* InGaZnO4 (amorphous, surface OH: 6.9 nm⁻²), band of the O-H stretch of hydrogen-bonded OH bonded to Ga (one mode per cell) at the reacting site before the step O-HfCl3* + H2O → O-HfCl2(OH)* + HCl (earlier: HfCl4 binds at O-H and loses Cl as HCl), 1.2 nm² per periodic cell: GGA-PBEsol (remark: such values missed their lab check in r2SCAN+rVV10; one small patch, and a learned potential made the glass; other bonds also changed, which the equation doesn't show) harmonic wavenumber 3414 cm-1
* amorphous indium gallium oxide with an atomic In:Ga ratio of 1:5, H atom (of a hydroxyl; nearest O at 1.018 and 1.58 Å; its O has Ga at 1.89 Å (which has 4 O), Ga at 1.90 Å (4 O)) at interstitial H (charge +1; as a hydroxyl; nearest metals Ga at 2.3 Å, Ga at 2.5 Å, Ga at 2.6 Å, Ga at 3.0 Å and Ga at 3.2 Å): HSE06 on r²SCAN geometries (remark: such values missed their lab check, which had only other elements; a learned potential made the glass) quadrupole coupling C_Q of ²H 0.156 MHz, field-gradient asymmetry η 0.17
* step MoCl4* + B* → MoCl3* + BCl* on Mo(321) with a preadsorbed B coverage of 16.2 nm⁻², slab cell with a surface area of 1.11 nm²: r²SCAN+rVV10//rev-vdW-DF2 (remark: the same calculation in rev-vdW-DF2 missed its lab check on clean surfaces' barriers; the search may have missed a lower arrangement of the layer; only an estimate, as no saddle converged) energy of the transition state less that on the clean surface, both relative to the gas 2.23 eV
* unsupported 6-cation-layer ZrO2 (100) slab cleaved from the antipolar Pbca phase, indices based on a 10.1 × 5.3 × 5.1 Å unit cell, -3% in-plane biaxial strain, no adsorbates: HSE06 on r²SCAN+rVV10 geometries (remark: this method missed its lab check; it may have no barrier to the lower form; only metastable; the k-mesh can miss a band edge) ionisation energy (from the bulk band edge, face with the higher vacuum level) 8.84 eV, ionisation energy (from the bulk band edge, face with the lower vacuum level) 8.79 eV
* zb-AlN:Be,Hf with Be on 25% and Hf on 25% of cation sites, zero stress, one Al24Be12Hf12N48 special quasirandom structure (SQS): HSE06 on r²SCAN+rVV10 geometries (remark: not checked against measurements) energy relative to the wurtzite phase 132.9 meV per formula unit
* AlI3(ads) on (Al,Sc)-terminated Al3Sc(111) with Cl preadsorbed at 8.6 nm⁻², slab cell with a surface area of 1.16 nm²: RPBE//rev-vdW-DF2 (remark: the same calculation in rev-vdW-DF2 missed its lab check on clean surfaces) adsorption energy (negative if bound) 0.65 eV
* amorphous gallium zinc oxide with an atomic Ga:Zn ratio of 2:1, Ga atom (neighbours O at 1.85, 1.86, 1.90 and 1.92 Å; nearest metal Ga at 2.87 Å; 1.82 Å from the defect) at an O vacancy (charge +2; the missing O was bonded to 2 Ga and 1 Zn; nearest metals Ga at 1.8 Å, Zn at 2.3 Å, Ga at 2.4 Å, Ga at 3.1 Å and Ga at 3.1 Å): HSE06 ΔSCF on r²SCAN geometries (remark: not checked against measurements; a learned potential made the glass; without the cell's charged background, about 0.2 eV higher per unit of positive charge) core-level Ga 2p binding-energy shift (relative to its element's mean in the defect-free film) 0.93 eV
* 4H-SiC [P63mc], Au on Si's site, 4H polytype, charge -1, spin 1, on the hexagonal site of Si, about Cs symmetry, nucleus: Si with 4 C at 1.82 to 1.89 Å, 3.16 Å from the atom with the most spin: PBEsol on HSE06 geometries (remark: the ground state is unsure; the isotropic part lacks core polarization) isotropic ²⁹Si hyperfine coupling a 5.30 MHz, axial ²⁹Si hyperfine coupling b (A∥ = a + 2b) 0.14 MHz
* amorphous In-Ga-Zn oxide (In:Ga:Zn = 3:2:1), 11 non-hydroxyl O atoms (those within 4 Å of the defect) at interstitial H (charge +1; as a hydroxyl; nearest metals Ga at 2.4 Å, Zn at 2.5 Å, Ga at 2.8 Å, Zn at 2.9 Å and Ga at 3.1 Å): r²SCAN (remark: not checked against measurements; a learned potential made the glass; without the cell's charged background, about 0.2 eV higher per unit of positive charge) mean initial-state O 1s binding-energy shift (relative to the same atoms without the defect) 0.06 eV
* Si (Fd-3m) with V on 3.12% of the Si sites (1.5×10²¹ cm⁻³), periodic array of neutral dopants, at the undoped r2SCAN lattice, no spin-orbit coupling: HSE06 on r²SCAN geometries (remark: not checked against measurements; its carriers are neither clearly free nor bound) shift on doping of the lowest level into which the conduction band edge splits (majority spin) 0.101 eV, spectral weight of the lowest level into which the conduction band edge splits (majority spin) 67 %, shift on doping of the second-lowest level into which the conduction band edge splits (majority spin) 0.606 eV, spectral weight of the second-lowest level into which the conduction band edge splits (majority spin) 19 %
* amorphous In-Zn oxide (In:Zn = 5:1), O atom (bonded to 4 In; 2.55 Å from the defect) at interstitial H (charge -1; as H on metal; nearest metals In at 1.8 Å, In at 2.1 Å, In at 2.8 Å, In at 3.1 Å and In at 3.2 Å): r²SCAN (remark: such values missed their lab check; a learned potential made the glass; usually not the lowest form at this charge) quadrupole coupling C_Q of ¹⁷O -2.19 MHz, field-gradient asymmetry η 0.58
* CNb [Fm-3m], dissolved Rh, rich limits from the elemental reference phases or the onset of spontaneous vacancy formation, neglecting secondary compound phases: r²SCAN (remark: this method missed its lab check; this route is in doubt) equilibrium activation energy of diffusion by Nb vacancies, from its most stable site (Nb-rich) 7.15 eV, equilibrium activation energy of diffusion by C vacancies, from its most stable site (Nb-rich) 3.78 eV, equilibrium activation energy of diffusion by Nb vacancies, from its most stable site (C-rich) 7.09 eV, equilibrium activation energy of diffusion by C vacancies, from its most stable site (C-rich) 3.97 eV